DFT results

ScAlAs2 (space group I41/amd) was studied in MACE-MPA-0 (machine-learned potential), where its ΔE_f equals -0.70 eV atom⁻¹.